Calculated properties

gaseous MnBr(CO)5⁺, doublet, cation of: bromopentacarbonylmanganese by r²SCAN-D4//ωB97X-D3(BJ) (remark: a ground state's spin is unsure) -> electronic energy of the sextet relative to the doublet 1.62 eV